r2SCAN+rVV10 run on wurtzite AlN alloyed with Lu at 33.3% of the cation sites, (0001) film at +2% biaxial strain, one quasi-random Al32Lu16N48 cell (remark: not checked against measurements) finished: ε⊥^S (static, E ⊥ c) = 9.62, low-frequency dielectric constant for E ∥ c, clamped cell = 13.47
r2SCAN+rVV10 run on wurtzite Ga₀.₇₅Sc₀.₂₅N alloyed with In at 4.17% of the cation sites, stress-free, one quasi-random Ga34Sc12In2N48 cell (remark: not checked against measurements) finished: ε⊥^S (static, E ⊥ c) = 10.49, low-frequency dielectric constant for E ∥ c, clamped cell = 12.59
HSE06 hybrid DFT run on B4-type GaN with 16.7% of its cation sites occupied by Sc, columnar dopant ordering along the c axis, stress-free, Ga40Sc8N48 cell (remark: not checked against measurements) finished: ε⊥^S (static, E ⊥ c) = 9.83, low-frequency dielectric constant for E ∥ c, clamped cell = 11.30
GGA-PBEsol run on Al₀.₇₅Sc₀.₂₅N:P (wurtzite, 8.33% of anion sites substituted), stress-free, one quasi-random Al36Sc12P4N44 cell finished: ε⊥^S (static, E ⊥ c) = 10.78, low-frequency dielectric constant for E ∥ c, clamped cell = 15.46
r2SCAN+rVV10 run on Li-Hf co-doped wurtzite AlN with 12.5% Li and 25% Hf on the cation sites, stress-free, one quasi-random Al30Hf12Li6N48 cell finished: ε⊥^S (static, E ⊥ c) = 9.27, low-frequency dielectric constant for E ∥ c, clamped cell = 16.76
r2SCAN+rVV10 run on wurtzite GaN with Li on 2.08% of the cation sites and Zr on 4.17% of the cation sites, stress-free, one quasi-random Ga45Zr2LiN48 cell (remark: not checked against measurements) finished: ε⊥^S (static, E ⊥ c) = 9.93, low-frequency dielectric constant for E ∥ c, clamped cell = 11.26
GGA-PBEsol run on wurtzite AlN with Mg on 12.5% of the cation sites and Hf on 12.5% of the cation sites, with the dopants filling adjacent basal planes in turn, stress-free, Al36Mg6Hf6N48 cell finished: ε⊥^S (static, E ⊥ c) = 9.29, low-frequency dielectric constant for E ∥ c, clamped cell = 10.42
DFT-LDA run on wurtzite ZnO alloyed with Cd at 25% of the cation sites, (0001) film at +3% biaxial strain, one quasi-random Zn36Cd12O48 cell (remark: not checked against measurements; the gap is narrow, which makes responses unsure) finished: ε⊥^S (static, E ⊥ c) = 11.62, low-frequency dielectric constant for E ∥ c, clamped cell = 12.55